DFT results

We ran HSE06 on r2SCAN+rVV10 geometries on a substrate-free ZrO$_{2}$ film with a thickness of 6 cation layers, cut parallel to the (010) plane of the polar Pca21 crystal (polar axis [001], HF-covered surfaces (1 HF/27 Å² each)) (remark: not checked against measurements; sensitive to the arrangement of H) and found that its absolute vacuum-level difference between the two surfaces is 0.00 eV and its IP − IP_bare (each from the bulk valence band edge and averaged over both faces) is 0.61 eV. We ran LDA on r2SCAN+rVV10 geometries on an M-phase (P21/c) Hf$_{0.5}$Zr$_{0.5}$O$_{2}$ (-111) film with 5 layers of metal ions and vacuum on both sides (44 Å² in-plane cell with alternate Hf and Zr layers, 2 O removed and 2 NH substituted at each of the two surfaces) (remark: not checked against measurements; sensitive to the arrangement of H) and found that its absolute vacuum-level difference between the two surfaces is 0.03 eV.